According to DFT-r2SCAN, rhombohedral Sb (at 1 GPa) has a free-carrier plasma energy averaged over all directions of 2.565 eV, a free-carrier plasma energy in the ab plane of 2.941 eV, a c-axis Drude plasma frequency of 1.562 eV, a directionally averaged resistivity–mean free path product of 77.32 10⁻¹⁶ Ω m², an in-plane ρλ product of 59.82 10⁻¹⁶ Ω m² and a ρλ figure of merit for c-axis transport of 186.5 10⁻¹⁶ Ω m².